DFT results

H/Ge(100)-(2×1) (1 ML, one H per dimer atom), surface Ge atom (bonded to H and 2 Ge, and to O of the adsorbate; level with the adsorbate-free surface's top heavy atom) beside reacted RuO4 (split into GeHO3Ru (with GeH from the slab, on Ge) and O (on Ge)), adsorbate coverage of 0.78 per nm² by HSE06 ΔSCF on r2SCAN+rVV10 geometries (remark: its lab check passed, but had no case like this; a 3p hole stands in for the 3d one; other products may be lower) -> BE(Ge 3d5/2) relative to E$_{vac}$ of the surface prior to adsorption (single-line experimental calibration) 34.21 eV, Ge 3d5/2 chemical shift referenced to the substrate's own Ge 3d5/2 line 0.51 eV
bare Si0.5Ge0.5(100), with buckled dimers (p(2×2)), surface Ge atom (bonded to 3 Si, and to Ga of the adsorbate; 0.3 Å below the adsorbate-free surface's top heavy atom) beside reacted GaEt3 (split into C4H10Ga (on Ge) and C2H5 (on Si)), coverage 0.82 per nm² by r2SCAN ΔSCF on r2SCAN+rVV10 geometries (remark: its lab check passed, but had no case like this; one random arrangement of the alloy; a 3p hole stands in for the 3d one; other products may be lower) -> BE(Ge 3d5/2) relative to E$_{vac}$ of the surface prior to adsorption (single-line experimental calibration) 33.79 eV, Ge 3d5/2 chemical shift referenced to the substrate's own Ge 3d5/2 line -0.12 eV, initial-state contribution to the substrate-referenced germanium 3d5/2 binding-energy shift -0.19 eV, Ge 3d5/2 core-level shift from the substrate line (final-state part only) 0.07 eV